First-principles data

- AuCoS<sub>2</sub> (space group No. 194), (11-20)-oriented surface, 6.6 Å thick layer: DFT (LDA) (remark: doubtful: it includes the strain energy of another functional's geometry) surface energy 1.24 J/m²
- Pb<sub>6</sub>S<sub>5</sub>Se (space group No. 164), nitrogen incorporated on the sulfur sublattice (N<sub>S</sub>) (site 2 of 3), substitution level 1/15: r2SCAN+rVV10 substitution energy 3.87 eV
- MnPdNiGa (space group I-4m2): DFT-PBEsol (remark: without LO-TO splitting) highest zone-center phonon 245 cm⁻¹
- SrV<sub>2</sub>O<sub>5</sub> (space group No. 11), neutral missing oxygen atom (Va<sub>O</sub>) (next to 3 V), calculated in a cell of 32 atoms: DFT-r2SCAN mean outward shift of the defect site's first shell of neighbours -0.022 Å, largest shift of a host atom 0.098 Å